DFT results

Task: estimate the G0W0@r2SCAN result for diamond-cubic Ge (Fd-3m).
Answer: electrons' onset of fast impact ionisation by G0W0 4.89 eV, computed band gap by G0W0, as the ionisation rates use it 0.71 eV, holes' onset of fast impact ionisation by G0W0 4.7 eV and lifetime of electrons 15 eV above the conduction bottom by G0W0 0.51 fs

Task: estimate the G0W0@r2SCAN result for ZrSeS (P3m1).
Answer: electrons' onset of fast impact ionisation by G0W0 4.89 eV, computed band gap by G0W0, as the ionisation rates use it 1.57 eV, holes' onset of fast impact ionisation by G0W0 3.6 eV and lifetime of electrons 15 eV above the conduction bottom by G0W0 0.50 fs
In the lab, ZrSeS (P-3m1) shows a band gap of 1.46 eV (single crystal, n-type, approximate).

Task: estimate the G0W0@r2SCAN result for In2Te2Se (Cc).
Answer: electrons' onset of fast impact ionisation by G0W0 5.21 eV, computed band gap by G0W0, as the ionisation rates use it 2.02 eV, holes' onset of fast impact ionisation by G0W0 3.9 eV and lifetime of electrons 15 eV above the conduction bottom by G0W0 0.52 fs

Q: What does G0W0@r2SCAN give for GaBr (gallium monobromide) (Cmcm)?
A: The electrons' onset of fast impact ionisation by G0W0 is 5.51 eV, the computed band gap by G0W0, as the ionisation rates use it is 2.21 eV, the holes' onset of fast impact ionisation by G0W0 is 5.4 eV and the lifetime of electrons 15 eV above the conduction bottom by G0W0 is 0.47 fs.

Task: estimate the G0W0@r2SCAN result for SnHfO4 (P2/c).
Answer: electrons' onset of fast impact ionisation by G0W0 10.09 eV, computed band gap by G0W0, as the ionisation rates use it 5.74 eV, holes' onset of fast impact ionisation by G0W0 16.0 eV and lifetime of electrons 15 eV above the conduction bottom by G0W0 1.86 fs

Task: estimate the G0W0@r2SCAN result for WAs14O24 (P1).
Answer: electrons' onset of fast impact ionisation by G0W0 8.97 eV, computed band gap by G0W0, as the ionisation rates use it 6.37 eV, holes' onset of fast impact ionisation by G0W0 9.3 eV and lifetime of electrons 15 eV above the conduction bottom by G0W0 1.30 fs

Task: estimate the G0W0@r2SCAN result for SrSn3S4 (R-3m).
Answer: electrons' onset of fast impact ionisation by G0W0 4.52 eV, computed band gap by G0W0, as the ionisation rates use it 0.71 eV, holes' onset of fast impact ionisation by G0W0 4.5 eV and lifetime of electrons 15 eV above the conduction bottom by G0W0 0.43 fs

Q: What does G0W0@r2SCAN give for MoYN3 (C2/c)?
A: The electrons' onset of fast impact ionisation by G0W0 is 6.1 eV, the computed band gap by G0W0, as the ionisation rates use it is 3.13 eV, the holes' onset of fast impact ionisation by G0W0 is 4.6 eV and the lifetime of electrons 15 eV above the conduction bottom by G0W0 is 0.61 fs.